Calculated properties

the gas-phase ligand exchange IrF6 + AlCl3 → IrClF5 + AlCl2F by ωB97X-D3(BJ) => length of the new iridium–chlorine bond in the first reaction product 2.19 Å, Mayer bond order of the first product's new iridium–chlorine bond 1.17, Hirshfeld charge of Ir in the first product 0.78 e, length of the newly formed Al–F bond in the second product 1.64 Å, Mayer bond order of the new Al-F bond in the second product 1.15, Hirshfeld charge on Al in the second product 0.64 e
IrCl3 + BH3 → IrHCl2 + BH2Cl (gas-phase ligand exchange) by ωB97X-D3(BJ) => Ir–Cl interatomic distance for the bond that reacts in the first reactant 2.18 Å, Mayer's bond order for the reacting iridium-chlorine bond in the first-listed reactant 1.14, net charge on the Ir atom in reactant 1 by Hirshfeld partitioning 0.28 e, reacting B-H bond distance in reactant 2 1.20 Å, MBO(B–H) for the reacting bond in the second reactant 0.98, boron partial charge in reactant 2 (Hirshfeld scheme) 0.18 e
gas-phase ligand exchange Ir(acac)(cod) + SiH2Cl2 → Ir(cod)Cl + SiH2ClOC(CH3)(CHC(CH3)(O)), acac: acetylacetonate, cod: 1,5-cyclooctadiene by ωB97X-D3(BJ) => length of the new iridium–chlorine bond in the first reaction product 2.29 Å, Mayer bond order of the first product's new iridium–chlorine bond 0.84, Hirshfeld charge of Ir in the first product 0.24 e, length of the newly formed Si–O bond in the second product 1.72 Å, Mayer bond order of the new Si-O bond in the second product 1.38, Hirshfeld charge on Si in the second product 0.35 e
initial complex of IrCl3 with Zn(C2H5)2 on the gas-phase ligand-exchange pathway to Ir(C2H5)Cl2 + Zn(C2H5)Cl, spin multiplicity 3 by ωB97X-D3(BJ) => iridium–chlorine distance for the bond that the reaction cleaves 2.32 Å, Mayer bond order of the reaction's scissile Ir–Cl bond 0.63, zinc–carbon distance for the bond that the reaction cleaves 2.40 Å, Mayer bond order of the reaction's scissile Zn–C bond 0.33, distance between the Ir and C atoms that become bonded in the reaction 4.00 Å, iridium-carbon bond order from Mayer analysis for the bond that the reaction forms 0.00